{"compound": "orthorhombic GaCsHP₃O₁₀", "space_group": "Pca2₁, no. 29", "method": "DFT-r2SCAN", "shortest H–O bond length [Å]": 1.06, "shortest P–O bond length [Å]": 1.49, "shortest Ga–O bond length [Å]": 1.94, "shortest Cs–O bond length [Å]": 3.09}